DFT results

We ran DFT-r2SCAN on L12-ordered Fe₃Pt and found that its density of states within about 0.2 eV of the Fermi energy is 0.983 states/eV per atom, its spin polarisation in the vicinity of the Fermi level is -70.58 % and its largest local spin magnetic moment μ_spin is 3.058 μB. In experiments on it, the ordered moment is 2.7 μB (ordered fcc, for Fe).